Calculated properties

[unimolecular rate theory on CCSD(T)//PBE0-D3(BJ)] gaseous SiI3CH3, 10 Pa in 100 Pa of N2 (remark: the same calculation in ωB97M-V missed its lab check on main-group rates): log10 of an upper bound on the total one-step unimolecular decomposition rate in s⁻¹ (100 °C) = -23.7, log10 of an upper bound on the total one-step unimolecular decomposition rate in s⁻¹ (200 °C) = -15.0, log10 of an upper bound on the total one-step unimolecular decomposition rate in s⁻¹ (300 °C) = -9.3, log10 of an upper bound on the total one-step unimolecular decomposition rate in s⁻¹ (400 °C) = -5.4, temperature at which an upper bound on the total one-step unimolecular decomposition rate reaches 0.01 s⁻¹ = 530 °C
[unimolecular rate theory on ωB97M(2)//PBE0-D3(BJ)] gaseous MoI4, 10 Pa in N₂ carrier gas at 100 Pa (remark: the same calculation in ωB97M-V missed its lab check on main-group rates): log10 of an upper bound on the total one-step unimolecular decomposition rate in s⁻¹ (100 °C) = -16.0, log10 of an upper bound on the total one-step unimolecular decomposition rate in s⁻¹ (200 °C) = -9.8, log10 of an upper bound on the total one-step unimolecular decomposition rate in s⁻¹ (300 °C) = -5.9, log10 of an upper bound on the total one-step unimolecular decomposition rate in s⁻¹ (400 °C) = -3.2, temperature at which an upper bound on the total one-step unimolecular decomposition rate reaches 0.01 s⁻¹ = 460 °C
[unimolecular rate theory on ωB97M(2)//PBE0-D3(BJ)] gaseous HN(CH3)2, 10 Pa in N₂ carrier gas at 100 Pa (remark: the same calculation in ωB97M-V missed its lab check on main-group rates): log10 of an upper bound on the total one-step unimolecular decomposition rate in s⁻¹ (100 °C) = -29.4, log10 of an upper bound on the total one-step unimolecular decomposition rate in s⁻¹ (200 °C) = -19.3, log10 of an upper bound on the total one-step unimolecular decomposition rate in s⁻¹ (300 °C) = -12.8, log10 of an upper bound on the total one-step unimolecular decomposition rate in s⁻¹ (400 °C) = -8.4, temperature at which an upper bound on the total one-step unimolecular decomposition rate reaches 0.01 s⁻¹ = 645 °C
[unimolecular rate theory on PBE0-D3(BJ)] gaseous CHCOH, 10 Pa in N₂ carrier gas at 100 Pa (remark: the same calculation in ωB97M-V missed its lab check on main-group rates; faster routes may be missing): log10 of an upper bound on the total one-step unimolecular decomposition rate in s⁻¹ (100 °C) = -25.0, log10 of an upper bound on the total one-step unimolecular decomposition rate in s⁻¹ (200 °C) = -17.1, log10 of an upper bound on the total one-step unimolecular decomposition rate in s⁻¹ (300 °C) = -12.0, log10 of an upper bound on the total one-step unimolecular decomposition rate in s⁻¹ (400 °C) = -8.5, temperature at which an upper bound on the total one-step unimolecular decomposition rate reaches 0.01 s⁻¹ = 735 °C
[unimolecular rate theory on PBE0-D3(BJ)] gaseous Cu(P(CH3)3)(acac), 10 Pa in 100 Pa of N2, acac: acetylacetonate (remark: the same calculation in ωB97M-V missed its lab check on main-group rates): log10 of an upper bound on the total one-step unimolecular decomposition rate in s⁻¹ (100 °C) = -7.3, log10 of an upper bound on the total one-step unimolecular decomposition rate in s⁻¹ (200 °C) = -2.0, log10 of an upper bound on the total one-step unimolecular decomposition rate in s⁻¹ (300 °C) = 1.4, log10 of an upper bound on the total one-step unimolecular decomposition rate in s⁻¹ (400 °C) = 3.9, temperature at which an upper bound on the total one-step unimolecular decomposition rate reaches 0.01 s⁻¹ = 200 °C
[unimolecular rate theory on ωB97M(2)//PBE0-D3(BJ)] gaseous Mo(PhEt)2, 10 Pa in 100 Pa of N2, PhEt: ethylbenzene (remark: the same calculation in ωB97M-V missed its lab check on main-group rates): log10 of an upper bound on the total one-step unimolecular decomposition rate in s⁻¹ (100 °C) = -27.5, log10 of an upper bound on the total one-step unimolecular decomposition rate in s⁻¹ (200 °C) = -17.5, log10 of an upper bound on the total one-step unimolecular decomposition rate in s⁻¹ (300 °C) = -11.0, log10 of an upper bound on the total one-step unimolecular decomposition rate in s⁻¹ (400 °C) = -6.4, temperature at which an upper bound on the total one-step unimolecular decomposition rate reaches 0.01 s⁻¹ = 535 °C
[unimolecular rate theory on PBE0-D3(BJ)] gaseous MoO2Cl, 10 Pa in N₂ carrier gas at 100 Pa (remark: the same calculation in ωB97M-V missed its lab check on main-group rates): log10 of an upper bound on the total one-step unimolecular decomposition rate in s⁻¹ (100 °C) = -47.7, log10 of an upper bound on the total one-step unimolecular decomposition rate in s⁻¹ (200 °C) = -35.0, log10 of an upper bound on the total one-step unimolecular decomposition rate in s⁻¹ (300 °C) = -26.7, log10 of an upper bound on the total one-step unimolecular decomposition rate in s⁻¹ (400 °C) = -21.0
[unimolecular rate theory on PBE0-D3(BJ)] gaseous CH3NHCHCH2, 10 Pa in N₂ carrier gas at 100 Pa (remark: the same calculation in ωB97M-V missed its lab check on main-group rates; faster routes may be missing): log10 of an upper bound on the total one-step unimolecular decomposition rate in s⁻¹ (100 °C) = -22.9, log10 of an upper bound on the total one-step unimolecular decomposition rate in s⁻¹ (200 °C) = -14.2, log10 of an upper bound on the total one-step unimolecular decomposition rate in s⁻¹ (300 °C) = -8.6, log10 of an upper bound on the total one-step unimolecular decomposition rate in s⁻¹ (400 °C) = -4.7, temperature at which an upper bound on the total one-step unimolecular decomposition rate reaches 0.01 s⁻¹ = 500 °C
[unimolecular rate theory on r²SCAN-D4//PBE0-D3(BJ)] gaseous NbCp(CO)4, 10 Pa in 100 Pa of N2 (remark: the same calculation in ωB97M-V missed its lab check on main-group rates; the fastest channel needs a change of spin, so may be far slower; a ground state's spin is unsure): log10 of an upper bound on the total one-step unimolecular decomposition rate in s⁻¹ (100 °C) = -9.2, log10 of an upper bound on the total one-step unimolecular decomposition rate in s⁻¹ (200 °C) = -2.9, log10 of an upper bound on the total one-step unimolecular decomposition rate in s⁻¹ (300 °C) = 1.2, log10 of an upper bound on the total one-step unimolecular decomposition rate in s⁻¹ (400 °C) = 4.0, temperature at which an upper bound on the total one-step unimolecular decomposition rate reaches 0.01 s⁻¹ = 220 °C
[unimolecular rate theory on PBE0-D3(BJ)] gaseous Hacac, 10 Pa in 100 Pa of N2, Hacac: acetylacetone (enol) (remark: the same calculation in ωB97M-V missed its lab check on main-group rates; faster routes may be missing): log10 of an upper bound on the total one-step unimolecular decomposition rate in s⁻¹ (100 °C) = -33.4, log10 of an upper bound on the total one-step unimolecular decomposition rate in s⁻¹ (200 °C) = -22.4, log10 of an upper bound on the total one-step unimolecular decomposition rate in s⁻¹ (300 °C) = -15.3, log10 of an upper bound on the total one-step unimolecular decomposition rate in s⁻¹ (400 °C) = -10.2, temperature at which an upper bound on the total one-step unimolecular decomposition rate reaches 0.01 s⁻¹ = 670 °C
[unimolecular rate theory on ωB97M-V//PBE0-D3(BJ)] gaseous AlBrI2, 10 Pa in N₂ carrier gas at 100 Pa (remark: this method missed its lab check on main-group rates): log10 of an upper bound on the total one-step unimolecular decomposition rate in s⁻¹ (100 °C) = -30.4, log10 of an upper bound on the total one-step unimolecular decomposition rate in s⁻¹ (200 °C) = -21.4, log10 of an upper bound on the total one-step unimolecular decomposition rate in s⁻¹ (300 °C) = -15.6, log10 of an upper bound on the total one-step unimolecular decomposition rate in s⁻¹ (400 °C) = -11.6
[unimolecular rate theory on PBE0-D3(BJ)] gaseous SiH3OCH(CH2N(CH3)2)(CH3), 10 Pa in N₂ carrier gas at 100 Pa (remark: the same calculation in ωB97M-V missed its lab check on main-group rates; faster routes may be missing): log10 of an upper bound on the total one-step unimolecular decomposition rate in s⁻¹ (100 °C) = -20.9, log10 of an upper bound on the total one-step unimolecular decomposition rate in s⁻¹ (200 °C) = -13.1, log10 of an upper bound on the total one-step unimolecular decomposition rate in s⁻¹ (300 °C) = -7.1, log10 of an upper bound on the total one-step unimolecular decomposition rate in s⁻¹ (400 °C) = -2.8, temperature at which an upper bound on the total one-step unimolecular decomposition rate reaches 0.01 s⁻¹ = 425 °C
[unimolecular rate theory on r²SCAN-D4//PBE0-D3(BJ)] gaseous PtO, 10 Pa in 100 Pa of N2 (remark: the same calculation in ωB97M-V missed its lab check on main-group rates; spin-orbit coupling is treated only roughly; a ground state's spin is unsure): log10 of an upper bound on the total one-step unimolecular decomposition rate in s⁻¹ (100 °C) = -50.7, log10 of an upper bound on the total one-step unimolecular decomposition rate in s⁻¹ (200 °C) = -38.6, log10 of an upper bound on the total one-step unimolecular decomposition rate in s⁻¹ (300 °C) = -30.7, log10 of an upper bound on the total one-step unimolecular decomposition rate in s⁻¹ (400 °C) = -25.1
[unimolecular rate theory on ωB97M-V//PBE0-D3(BJ)] gaseous Al(iPr-amd)(CH3)2, 10 Pa in 100 Pa of N2, iPr-amd: N,N'-diisopropylacetamidinate (remark: this method missed its lab check on main-group rates): log10 of an upper bound on the total one-step unimolecular decomposition rate in s⁻¹ (100 °C) = -22.2, log10 of an upper bound on the total one-step unimolecular decomposition rate in s⁻¹ (200 °C) = -14.6, log10 of an upper bound on the total one-step unimolecular decomposition rate in s⁻¹ (300 °C) = -9.4, log10 of an upper bound on the total one-step unimolecular decomposition rate in s⁻¹ (400 °C) = -5.4, temperature at which an upper bound on the total one-step unimolecular decomposition rate reaches 0.01 s⁻¹ = 505 °C
[unimolecular rate theory on CCSD(T)//PBE0-D3(BJ)] gaseous CF2O, 10 Pa in N₂ carrier gas at 100 Pa (remark: the same calculation in ωB97M-V missed its lab check on main-group rates): log10 of an upper bound on the total one-step unimolecular decomposition rate in s⁻¹ (100 °C) = -57.0, log10 of an upper bound on the total one-step unimolecular decomposition rate in s⁻¹ (200 °C) = -42.3, log10 of an upper bound on the total one-step unimolecular decomposition rate in s⁻¹ (300 °C) = -32.8, log10 of an upper bound on the total one-step unimolecular decomposition rate in s⁻¹ (400 °C) = -26.2
[unimolecular rate theory on r²SCAN-D4//PBE0-D3(BJ)] gaseous Ni(PF3)4, 10 Pa in N₂ carrier gas at 100 Pa (remark: the same calculation in ωB97M-V missed its lab check on main-group rates): log10 of an upper bound on the total one-step unimolecular decomposition rate in s⁻¹ (100 °C) = -3.6, log10 of an upper bound on the total one-step unimolecular decomposition rate in s⁻¹ (200 °C) = 1.6, log10 of an upper bound on the total one-step unimolecular decomposition rate in s⁻¹ (300 °C) = 4.9, log10 of an upper bound on the total one-step unimolecular decomposition rate in s⁻¹ (400 °C) = 6.3, temperature at which an upper bound on the total one-step unimolecular decomposition rate reaches 0.01 s⁻¹ = 125 °C
[unimolecular rate theory on ωB97M(2)//PBE0-D3(BJ)] gaseous SiH3N(C(CH3)(NCH(CH3)2))(CH(CH3)2), 10 Pa in 100 Pa of N2 (remark: the same calculation in ωB97M-V missed its lab check on main-group rates; faster routes may be missing): log10 of an upper bound on the total one-step unimolecular decomposition rate in s⁻¹ (100 °C) = -18.6, log10 of an upper bound on the total one-step unimolecular decomposition rate in s⁻¹ (200 °C) = -10.7, log10 of an upper bound on the total one-step unimolecular decomposition rate in s⁻¹ (300 °C) = -5.5, log10 of an upper bound on the total one-step unimolecular decomposition rate in s⁻¹ (400 °C) = -1.9, temperature at which an upper bound on the total one-step unimolecular decomposition rate reaches 0.01 s⁻¹ = 395 °C
[unimolecular rate theory on ωB97M-V//PBE0-D3(BJ)] gaseous HfCp2Cl2, 10 Pa in N₂ carrier gas at 100 Pa (remark: this method missed its lab check on main-group rates): log10 of an upper bound on the total one-step unimolecular decomposition rate in s⁻¹ (100 °C) = -33.1, log10 of an upper bound on the total one-step unimolecular decomposition rate in s⁻¹ (200 °C) = -21.7, log10 of an upper bound on the total one-step unimolecular decomposition rate in s⁻¹ (300 °C) = -14.3, log10 of an upper bound on the total one-step unimolecular decomposition rate in s⁻¹ (400 °C) = -9.1, temperature at which an upper bound on the total one-step unimolecular decomposition rate reaches 0.01 s⁻¹ = 615 °C
[unimolecular rate theory on r²SCAN-D4//PBE0-D3(BJ)] gaseous HF, 10 Pa in N₂ carrier gas at 100 Pa (remark: the same calculation in ωB97M-V missed its lab check on main-group rates): log10 of an upper bound on the total one-step unimolecular decomposition rate in s⁻¹ (100 °C) = -70.2, log10 of an upper bound on the total one-step unimolecular decomposition rate in s⁻¹ (200 °C) = -53.9, log10 of an upper bound on the total one-step unimolecular decomposition rate in s⁻¹ (300 °C) = -43.3, log10 of an upper bound on the total one-step unimolecular decomposition rate in s⁻¹ (400 °C) = -35.9
[unimolecular rate theory on ωB97M-V//PBE0-D3(BJ)] gaseous Co(tmeda)Cl2, 10 Pa in 100 Pa of N2, tmeda: tetramethylethylenediamine (remark: this method missed its lab check on main-group rates; unsure, as CCSD(T) disagrees): log10 of an upper bound on the total one-step unimolecular decomposition rate in s⁻¹ (100 °C) = -11.1, log10 of an upper bound on the total one-step unimolecular decomposition rate in s⁻¹ (200 °C) = -4.8, log10 of an upper bound on the total one-step unimolecular decomposition rate in s⁻¹ (300 °C) = -0.8, log10 of an upper bound on the total one-step unimolecular decomposition rate in s⁻¹ (400 °C) = 2.1, temperature at which an upper bound on the total one-step unimolecular decomposition rate reaches 0.01 s⁻¹ = 265 °C
[unimolecular rate theory on CCSD(T)//PBE0-D3(BJ)] gaseous PtCl2(CO)2, 10 Pa in N₂ carrier gas at 100 Pa (remark: the same calculation in ωB97M-V missed its lab check on main-group rates): log10 of an upper bound on the total one-step unimolecular decomposition rate in s⁻¹ (100 °C) = -6.3, log10 of an upper bound on the total one-step unimolecular decomposition rate in s⁻¹ (200 °C) = -2.1, log10 of an upper bound on the total one-step unimolecular decomposition rate in s⁻¹ (300 °C) = 0.5, log10 of an upper bound on the total one-step unimolecular decomposition rate in s⁻¹ (400 °C) = 2.2, temperature at which an upper bound on the total one-step unimolecular decomposition rate reaches 0.01 s⁻¹ = 205 °C
[unimolecular rate theory on PBE0-D3(BJ)] gaseous WCl6, 10 Pa in 100 Pa of N2 (remark: the same calculation in ωB97M-V missed its lab check on main-group rates; spin-orbit coupling is treated only roughly): log10 of an upper bound on the total one-step unimolecular decomposition rate in s⁻¹ (100 °C) = -11.8, log10 of an upper bound on the total one-step unimolecular decomposition rate in s⁻¹ (200 °C) = -5.6, log10 of an upper bound on the total one-step unimolecular decomposition rate in s⁻¹ (300 °C) = -1.7, log10 of an upper bound on the total one-step unimolecular decomposition rate in s⁻¹ (400 °C) = 0.7, temperature at which an upper bound on the total one-step unimolecular decomposition rate reaches 0.01 s⁻¹ = 290 °C
[unimolecular rate theory on ωB97M(2)//PBE0-D3(BJ)] gaseous AlClF2, 10 Pa in N₂ carrier gas at 100 Pa (remark: the same calculation in ωB97M-V missed its lab check on main-group rates): log10 of an upper bound on the total one-step unimolecular decomposition rate in s⁻¹ (100 °C) = -52.5, log10 of an upper bound on the total one-step unimolecular decomposition rate in s⁻¹ (200 °C) = -38.7, log10 of an upper bound on the total one-step unimolecular decomposition rate in s⁻¹ (300 °C) = -29.8, log10 of an upper bound on the total one-step unimolecular decomposition rate in s⁻¹ (400 °C) = -23.6
[unimolecular rate theory on CCSD(T)//PBE0-D3(BJ)] gaseous CH3C(O)CHO, 10 Pa in N₂ carrier gas at 100 Pa (remark: the same calculation in ωB97M-V missed its lab check on main-group rates; faster routes may be missing): log10 of an upper bound on the total one-step unimolecular decomposition rate in s⁻¹ (100 °C) = -22.9, log10 of an upper bound on the total one-step unimolecular decomposition rate in s⁻¹ (200 °C) = -14.4, log10 of an upper bound on the total one-step unimolecular decomposition rate in s⁻¹ (300 °C) = -9.1, log10 of an upper bound on the total one-step unimolecular decomposition rate in s⁻¹ (400 °C) = -5.4, temperature at which an upper bound on the total one-step unimolecular decomposition rate reaches 0.01 s⁻¹ = 540 °C
[unimolecular rate theory on CCSD(T)//PBE0-D3(BJ)] gaseous ZrBr3, 10 Pa in N₂ carrier gas at 100 Pa (remark: the same calculation in ωB97M-V missed its lab check on main-group rates; a ground state's spin is unsure): log10 of an upper bound on the total one-step unimolecular decomposition rate in s⁻¹ (100 °C) = -47.3, log10 of an upper bound on the total one-step unimolecular decomposition rate in s⁻¹ (200 °C) = -34.6, log10 of an upper bound on the total one-step unimolecular decomposition rate in s⁻¹ (300 °C) = -26.4, log10 of an upper bound on the total one-step unimolecular decomposition rate in s⁻¹ (400 °C) = -20.7
[unimolecular rate theory on ωB97M-V//PBE0-D3(BJ)] gaseous Ir(EtCp)(cod), 10 Pa in 100 Pa of N2, cod: 1,5-cyclooctadiene (remark: this method missed its lab check on main-group rates; faster routes may be missing): log10 of an upper bound on the total one-step unimolecular decomposition rate in s⁻¹ (100 °C) = -28.8, log10 of an upper bound on the total one-step unimolecular decomposition rate in s⁻¹ (200 °C) = -18.6, log10 of an upper bound on the total one-step unimolecular decomposition rate in s⁻¹ (300 °C) = -12.0, log10 of an upper bound on the total one-step unimolecular decomposition rate in s⁻¹ (400 °C) = -7.3, temperature at which an upper bound on the total one-step unimolecular decomposition rate reaches 0.01 s⁻¹ = 565 °C
[unimolecular rate theory on ωB97M-V//PBE0-D3(BJ)] gaseous Hdmpd, 10 Pa in 100 Pa of N2, Hdmpd: 2,4-dimethyl-1,3-pentadiene, dmpd: 2,4-dimethylpentadienyl (remark: this method missed its lab check on main-group rates; faster routes may be missing): log10 of an upper bound on the total one-step unimolecular decomposition rate in s⁻¹ (100 °C) = -31.4, log10 of an upper bound on the total one-step unimolecular decomposition rate in s⁻¹ (200 °C) = -20.7, log10 of an upper bound on the total one-step unimolecular decomposition rate in s⁻¹ (300 °C) = -13.7, log10 of an upper bound on the total one-step unimolecular decomposition rate in s⁻¹ (400 °C) = -8.7, temperature at which an upper bound on the total one-step unimolecular decomposition rate reaches 0.01 s⁻¹ = 610 °C
[unimolecular rate theory on CCSD(T)//PBE0-D3(BJ)] gaseous Al(acac)Cl2, 10 Pa in 100 Pa of N2, acac: acetylacetonate (remark: the same calculation in ωB97M-V missed its lab check on main-group rates; faster routes may be missing): log10 of an upper bound on the total one-step unimolecular decomposition rate in s⁻¹ (100 °C) = -29.5, log10 of an upper bound on the total one-step unimolecular decomposition rate in s⁻¹ (200 °C) = -18.8, log10 of an upper bound on the total one-step unimolecular decomposition rate in s⁻¹ (300 °C) = -12.7, log10 of an upper bound on the total one-step unimolecular decomposition rate in s⁻¹ (400 °C) = -8.7, temperature at which an upper bound on the total one-step unimolecular decomposition rate reaches 0.01 s⁻¹ = 670 °C
[unimolecular rate theory on PBE0-D3(BJ)] gaseous CH2CHCHCHCCH, 10 Pa in N₂ carrier gas at 100 Pa (remark: the same calculation in ωB97M-V missed its lab check on main-group rates; faster routes may be missing): log10 of an upper bound on the total one-step unimolecular decomposition rate in s⁻¹ (100 °C) = -36.0, log10 of an upper bound on the total one-step unimolecular decomposition rate in s⁻¹ (200 °C) = -24.8, log10 of an upper bound on the total one-step unimolecular decomposition rate in s⁻¹ (300 °C) = -17.5, log10 of an upper bound on the total one-step unimolecular decomposition rate in s⁻¹ (400 °C) = -12.3, temperature at which an upper bound on the total one-step unimolecular decomposition rate reaches 0.01 s⁻¹ = 755 °C
[unimolecular rate theory on r²SCAN-D4//PBE0-D3(BJ)] gaseous CH2CHNCH2, 10 Pa in N₂ carrier gas at 100 Pa (remark: the same calculation in ωB97M-V missed its lab check on main-group rates; faster routes may be missing): log10 of an upper bound on the total one-step unimolecular decomposition rate in s⁻¹ (100 °C) = -28.8, log10 of an upper bound on the total one-step unimolecular decomposition rate in s⁻¹ (200 °C) = -19.0, log10 of an upper bound on the total one-step unimolecular decomposition rate in s⁻¹ (300 °C) = -12.7, log10 of an upper bound on the total one-step unimolecular decomposition rate in s⁻¹ (400 °C) = -8.4, temperature at which an upper bound on the total one-step unimolecular decomposition rate reaches 0.01 s⁻¹ = 655 °C
[unimolecular rate theory on r²SCAN-D4//PBE0-D3(BJ)] gaseous CuF, 10 Pa in 100 Pa of N2 (remark: the same calculation in ωB97M-V missed its lab check on main-group rates): log10 of an upper bound on the total one-step unimolecular decomposition rate in s⁻¹ (100 °C) = -50.4, log10 of an upper bound on the total one-step unimolecular decomposition rate in s⁻¹ (200 °C) = -38.3, log10 of an upper bound on the total one-step unimolecular decomposition rate in s⁻¹ (300 °C) = -30.5, log10 of an upper bound on the total one-step unimolecular decomposition rate in s⁻¹ (400 °C) = -24.9
[unimolecular rate theory on r²SCAN-D4//PBE0-D3(BJ)] gaseous Ir(acac)(CO)2, 10 Pa in 100 Pa of N2, acac: acetylacetonate (remark: the same calculation in ωB97M-V missed its lab check on main-group rates): log10 of an upper bound on the total one-step unimolecular decomposition rate in s⁻¹ (100 °C) = -25.0, log10 of an upper bound on the total one-step unimolecular decomposition rate in s⁻¹ (200 °C) = -15.8, log10 of an upper bound on the total one-step unimolecular decomposition rate in s⁻¹ (300 °C) = -9.9, log10 of an upper bound on the total one-step unimolecular decomposition rate in s⁻¹ (400 °C) = -5.7, temperature at which an upper bound on the total one-step unimolecular decomposition rate reaches 0.01 s⁻¹ = 520 °C